1. Mo3Au2N2 (P-3m1): DFT (r2SCAN) atomic volume 12.9 Å³ per atom
2. AgIn₃Te₂Se₃ (P1, #1): QSGW with the vertex vertex-corrected QSGW band gap 1.46 eV, E_g^dir (QSGW + vertex) 1.46 eV
3. K₃Fe₂Co₁₀As₃₆ (P1, #1): DFT (r2SCAN) (remark: the magnetic order is undecided) net magnetization 0.01 Bohr magnetons per atom
4. Nb₅VC₃ (P31m, #157): DFT (r2SCAN) bulk modulus K 230 GPa
5. RbKCaSnO₄ (I-4, #82), (100) surface plane: RPBE (remark: relaxed again to a volume 9% larger than its try's) adsorption energy of atomic hydrogen at the GGA-RPBE level 0.06 eV
6. BaAuSi (P2₁3, #198), (520) surface plane: DFT (r2SCAN) surface energy σ 0.72 J/m^2
7. In₂Si₂O₅ (Ibam, #72): DFT (r2SCAN) formation enthalpy -2.22 eV/atom
8. Cu₁₂GeV₄Te₁₆ (I-43m, #217): DFT (r2SCAN) ρ 6.01 g/cc, energy relative to the most stable decomposition products 82 meV per atom, cohesion energy 3.41 eV/atom